DFT results

## TiVO3 in R3c, (11-20) surface
r²SCAN+U results
surface energy per unit area: 1.64 J/m²

## rhombohedral Y2Mn5Co12 in No. 166, (01-12) slab
r²SCAN results
surface energy per unit area: 1.82 J/m²

## tetragonal NaAg8Al4 in No. 139, (100) slab
r²SCAN results
surface energy per unit area: 0.99 J/m²

## monoclinic Pd5Te in No. 12, (110) slab
r²SCAN+rVV10 results
surface energy per unit area: 1.41 J/m²

## tetragonal BeHgSi2Sb4 in No. 82, (101) slab
r²SCAN results
remark: may be polar
surface energy per unit area: 0.63 J/m²

## YC in Fm-3m, (311) surface
r²SCAN results
surface energy per unit area: 0.61 J/m²

## tetragonal Hf5VSi4 in No. 83, (120) slab
r²SCAN results
surface energy per unit area: 2.36 J/m²

## orthorhombic Ca3Bi4 in No. 63, (112) slab
r²SCAN results
surface energy per unit area: 0.41 J/m²

## rhombohedral MgCdTe2 in No. 160, (10-14) slab
r²SCAN+rVV10 results
surface energy per unit area: 0.53 J/m²

## Y2Mn2O7 in Fd-3m, (110) surface
r²SCAN+U results
remark: may be polar
surface energy per unit area: 1.59 J/m²

## orthorhombic Ca3CdO4 in No. 59, (100) slab
r²SCAN results
surface energy per unit area: 0.68 J/m²

## monoclinic Sm2Si2O7 in No. 14, (010) slab
r²SCAN results
surface energy per unit area: 0.94 J/m²

## rhombohedral Zn4TeSe2S in No. 160, (11-23) slab
r²SCAN results
surface energy per unit area: 0.46 J/m²

## monoclinic YO(OH), (001) slab
r²SCAN results
surface energy per unit area: 0.42 J/m²

## ZrTi2N4 in Cmcm, (023) surface
r²SCAN results
surface energy per unit area: 1.68 J/m²

## Sr2CaSi2N2 in P21/m, (011) surface
r²SCAN results
surface energy per unit area: 0.85 J/m²

## Cu2ZnSnTe2Se2 in P1, (1-11) surface
r²SCAN results
remark: may be polar
surface energy per unit area: 0.40 J/m²

## rhombohedral K2Sn2O3, (0001) slab
r²SCAN+rVV10 results
remark: may be polar
surface energy per unit area: 0.61 J/m²

## ilmenite-type ZnMnO3, (0001) slab
r²SCAN results
surface energy per unit area: 0.65 J/m²

## tetragonal HgIn2GeAs4 in No. 121, (103) slab
r²SCAN+rVV10 results
surface energy per unit area: 0.68 J/m²

## monoclinic Ru2GeP in No. 11, (101) slab
r²SCAN results
surface energy per unit area: 1.60 J/m²

## ZrRhCu2 in I4/mmm, (112) surface
r²SCAN+rVV10 results
surface energy per unit area: 2.10 J/m²

## monoclinic SnGe2O6 in No. 15, (310) slab
r²SCAN results
remark: perhaps lowered by a distortion
surface energy per unit area: 0.99 J/m²

## tetragonal Sr3Ta2O8 in No. 88, (112) slab
r²SCAN results
surface energy per unit area: 0.89 J/m²